First-principles data

r2SCAN run on Pd2Si [P-62m], interstitial Re (remark: not checked against measurements; it pushes an atom of Pd off its site) finished: solution energy (against bulk Re) = 2.40 eV
r2SCAN run on NbSi2 [P6222], Ag on Si's site, rich limits set by the pure elements or spontaneous vacancies, ignoring other compounds (remark: not checked against measurements) finished: solution energy (Nb-rich, Ag from bulk Ag) = 1.45 eV, solution energy (Si-rich, Ag from bulk Ag) = 2.25 eV
r2SCAN on r2SCAN+rVV10 geometries run on x = 1.5 composition of a-SiOₓ modeled by Si44O66, one NH3 molecule, most stable site in a single supercell, center 2.84 Å from the nearest unperturbed host atom, shortest guest–host distance d(H–O) = 2.22 Å (remark: not checked against measurements; the glass is a bond-switching model) finished: solution energy (from the free gas, negative if bound) = -0.40 eV
r2SCAN+rVV10 on r2SCAN geometries run on an extra Fe atom in hydrogenated amorphous silicon nitride (SiN:H) with 20% H, charge -1, Fermi level at mid-gap, mean over cells' lowest sites (remark: not checked against measurements; the glass is a bond-switching model; the glass settled further in some cells) finished: solution energy (against bulk Fe) = 1.81 eV, solution energy (against a free Fe atom) = -3.07 eV
r2SCAN run on RuTi [Pm-3m], Na on Ti's site (remark: not checked against measurements; may not be converged with the cell's size) finished: solution energy (against bulk Na and bulk Ti) = 3.56 eV
r2SCAN+rVV10 on rescaled r2SCAN geometries run on WN [Pm-3m], B trapped at a vacancy of W, B next to 3 N, including the vacancy's formation, B taken from α-rhombohedral B, removed W referred to the pure element (remark: not checked against measurements) finished: solution energy (without zero-point energy) = 3.07 eV
r2SCAN run on hafnium mononitride [Fm-3m], Sc on the Hf site, chemical-potential range limited by precipitation of the pure elements or by vacancies forming spontaneously, without other compounds as competing phases (remark: not checked against measurements) finished: solution energy (Hf-rich, Sc from bulk Sc) = -1.51 eV, solution energy (N-rich, Sc from bulk Sc) = -2.39 eV
PBEsol on r2SCAN geometries run on tantalum mononitride [P-62m], In on the N site (remark: not checked against measurements; may not be converged with the cell's size) finished: solution energy (against bulk In and N2) = 11.71 eV
optB86b-vdW on r2SCAN geometries run on molybdenum mononitride [Pnma], Nb on the Mo site, chemical-potential range limited by precipitation of the pure elements or by vacancies forming spontaneously, without other compounds as competing phases (remark: not checked against measurements; the perfect host can distort, which makes this less sure) finished: solution energy (Mo-rich, Nb from bulk Nb) = -1.17 eV, solution energy (N-rich, Nb from bulk Nb) = -2.25 eV
optB86b-vdW on r2SCAN geometries run on cobalt disilicide [Fm-3m], Hf on the Si site, chemical-potential range limited by precipitation of the pure elements or by vacancies forming spontaneously, without other compounds as competing phases (remark: not checked against measurements) finished: solution energy (Co-rich, Hf from bulk Hf) = -0.16 eV, solution energy (Si-rich, Hf from bulk Hf) = 0.51 eV
r2SCAN+rVV10 on rescaled r2SCAN geometries run on ZrSi2 [Cmcm], F trapped at a vacancy of Zr, F next to 1 Si, host Si displaced off the lattice sites, including the vacancy's formation, F taken from HF with release of H2, removed Zr referred to the pure element (remark: not checked against measurements) finished: solution energy (without zero-point energy) = 4.28 eV, solution energy (with zero-point energy from r2SCAN) = 4.23 eV
r2SCAN run on Ni2Al3 [P-3m1], S at an interstitial site, most stable site, S replaces Ni and kicks it off its lattice site, S bonded to 7 Al, displaced Ni off-lattice, S from H2S releasing H2 (remark: not checked against measurements; the lowest interstitial has a host atom off its site, which may take a high barrier to reach; in the undisturbed crystal it would dissolve less, bind to vacancies more strongly and perhaps move faster) finished: solution energy (without zero-point energy) = 1.56 eV, solution energy (with zero-point energy) = 1.47 eV
r2SCAN+rVV10 on r2SCAN geometries run on an extra Ni atom in amorphous SiOₓ with x = 1.5, charge +2, Fermi level at mid-gap, mean over cells' lowest sites (remark: not checked against measurements; the glass is a bond-switching model) finished: solution energy (against bulk Ni) = 4.80 eV, solution energy (against a free Ni atom) = -0.05 eV
r2SCAN+rVV10 on r2SCAN geometries run on La interstitial in a-Nb2O5, q = +3, EF = Eg/2 above the VBM, average of the lowest-energy sites of all cells (remark: not checked against measurements; a learned potential made the glass; the glass settled further in some cells) finished: solution energy (against bulk La) = -9.07 eV, solution energy (against a free La atom) = -13.29 eV
r2SCAN on r2SCAN+rVV10 geometries run on non-crystalline LaAlO3, one Ar atom, most stable site in a single supercell, center 2.52 Å from the nearest unperturbed host atom, shortest guest–host distance d(Ar–O) = 2.73 Å (remark: not checked against measurements; a learned potential made the glass) finished: solution energy (from the free gas, negative if bound) = 1.09 eV
PBEsol on rescaled r2SCAN geometries run on ZrC [Fm-3m], F trapped at a vacancy of C, F next to 6 Zr, including the vacancy's formation, F taken from HF with release of H2, removed C referred to the pure element (remark: not checked against measurements) finished: solution energy (without zero-point energy) = -0.78 eV, solution energy (with zero-point energy from r2SCAN) = -0.85 eV